Computed values

formula & space group & case & method & remark & conduction-band effective mass [m_e] \\
\hline
HfSSe & #12 & ultrathin sheet, 3-layer stack & rev-vdW-DF2 & - & 0.34 \\
In2SeS & P-3m1 & - & rSCAN & - & 0.13 \\
ordered MoS$_{0.25}$Se$_{1.75}$ & #8 & ultrathin sheet, 2-layer stack & rev-vdW-DF2 & - & 2.53 \\
alpha-quartz GeO2 & P3221 & - & DFT-LDA & - & 0.40 \\
Mg$_{2}$Be$_{4}$P$_{3}$N & #8 & - & GGA-PBEsol & - & 0.53 \\
InGa2Se2S & Cm & - & PBE+D3(BJ) & - & 0.12 \\
bismuth gallium oxide (Bi$_{3}$GaO$_{6}$) & #146 & - & PBE+D3(BJ) & - & 1.52 \\
InGaAlP3 & Imm2 & - & PBE+D3(BJ) & doubtful & 0.17 \\
MgZn5S3Te3 & P31m & - & vdW-DF-C09 & - & 0.13 \\
ScInO3 & R32 & - & TPSS & - & 0.34 \\
InTeI & P21/c & sheet, 2 layers & r²SCAN+D3(BJ) & - & 1.15 \\
CsKTeCl$_{6}$ & #216 & - & rSCAN & - & 0.69 \\
indium gallium aluminum oxide (InGa$_{2}$AlO$_{6}$) & #8 & - & r2SCAN meta-GGA & - & 0.28 \\
Cu$_{8}$O$_{2}$SeS & #216 & - & LDA+U & - & 0.46 \\
indium aluminum gallium oxide (InAl$_{2}$GaO$_{6}$) & #146 & - & GGA-PBE & - & 0.30 \\
indium aluminum oxide (InAlO$_{3}$) & #8 & - & GGA-PBE & - & 0.26 \\
gamma-P$_{3}$N$_{5}$ & - & - & optB88-vdW & - & 0.88 \\
ScIn2AlN4 & Cm & - & GGA-PBEsol & - & 0.21 \\
ordered Al$_{0.25}$Ga$_{0.75}$H$_{3}$ & #166 & - & GGA-PBE & - & 0.33 \\
Hf$_{3}$SSe$_{5}$ & #146 & - & rSCAN & - & 0.51 \\
WS2 & P63/mmc & sheet, 1 layer & rVV10 & - & 0.32 \\
Tl$_{4}$In$_{4}$ICl$_{3}$Br$_{4}$ & #107 & - & GGA-PBE & doubtful & 0.30 \\
aluminum vanadium carbide (AlVC$_{2}$) & #186 & - & GGA-PBEsol & - & 0.62 \\
Rb$_{3}$B$_{2}$Ta$_{3}$O$_{12}$ & #189 & - & GGA-PBEsol & - & 0.53 \\
Ge4SSeTe2 & Pm & sheet, 2 layers & DFT-LDA & doubtful: the gap is so narrow that the bands may be inverted & 0.16 \\
ScInGaAl$_{2}$N$_{5}$ & #8 & - & DFT-LDA & - & 0.32 \\
Mg$_{4}$SiGe$_{3}$N$_{8}$ & #1 & - & GGA-PBEsol & - & 0.27 \\
lead tin sulfide (PbSnS$_{2}$) & #11 & - & GLLB-SC & doubtful: the cells may differ in a second way, such as a distortion that only some of them made, so their differences needn't come from the stated change & 0.24 \\
ordered WSe$_{0.5}$Te$_{1.5}$ & #25 & - & GLLB-SC & - & 0.51 \\
Sn5ZnO6 & Pm & - & r²SCAN+D3(BJ) & - & 0.43 \\
BiSbSeTe$_{2}$ & - & ultrathin sheet & PBE+D3(BJ) & - & 0.10 \\
ordered InTe$_{0.5}$Se$_{0.5}$ & #160 & ultrathin sheet, 1L nanosheet & r²SCAN+D3(BJ) & - & 0.19 \\